First-principles data

r2SCAN+rVV10 gives monoclinic PbRbS₂Tl (P2₁/m) a bulk modulus of 26 GPa.
r2SCAN+rVV10 predicts that monoclinic CdO₅Se₂ (C2/c) has a net moment of 0.00 μB/atom.
PBE predicts that rhombohedral BaCl₆Hf (R-3) has a volume of 32.7 Å³/atom.
r2SCAN predicts that orthorhombic HMnRh₂ (Pnma) has a largest atomic moment of 3.54 μB, a magnetisation of 0.00 T, a size of the spin polarisation at Fermi level of 0.0 % and a lead of parallel spins over the best other order of -175 meV per magnetic atom.
r2SCAN gives monoclinic Ca₂LiO₆Os (P2₁/c) a largest atomic moment of 0.43 μB, a magnetisation of 0.10 T, a size of the spin polarisation at Fermi level of 100 % and a lead of parallel spins over the best other order of 7 meV per magnetic atom.
r2SCAN gives monoclinic B₂Ni₂TaW (P2₁/m) a volume of 10.5 Å³/atom.
optB86b-vdW gives orthorhombic IIrSe (Pnma) (no spin) an energy of formation of -0.10 eV/atom.
r2SCAN predicts that orthorhombic C₃CoSc₂ (Amm2) has an energy of formation of -0.46 eV/atom.
r2SCAN+U gives orthorhombic Fe₄La₃O₁₂ (Pmm2) a calculated band gap of 0.00 eV.
PBEsol gives Ba2SrWO6 (C2/m) a calculated least direct gap of 3.05 eV.
r2SCAN predicts that orthorhombic GeNaO₄Rh (Pnma) has an energy of formation of -1.55 eV/atom.
HSE06 predicts that orthorhombic AcS₃Y (Pnma) has a calculated least direct gap of 1.63 eV.